Computed values

monoclinic YLu3Sb2Se2 (space group Cm) by r2SCAN meta-GGA (remark: without LO-TO splitting) → highest phonon wavenumber at q = 0 (without LO–TO splitting) 183 cm⁻¹